Calculated properties

## non-crystalline InGaZnO₄ formed by cooling at 3 kelvin per picosecond, O atom (neighbours Zn at 2.05 Å (which has 4 O), In at 2.13 Å (5 O), In at 2.18 Å (5 O), In at 2.27 Å (4 O); 2.99 Å from the defect) at an O vacancy (charge +1; the missing O was bonded to 3 In; nearest metals In at 2.1 Å, In at 2.2 Å, In at 2.3 Å, Zn at 2.9 Å and Ga at 3.4 Å)
LAK on r2SCAN geometries results
remark: a learned potential made the glass; this form is never the stable one in HSE06
atomic s spin population ρs in the PAW sphere: 0.013 electrons
α minus β p-electron population in the atom's PAW sphere: 0.068 electrons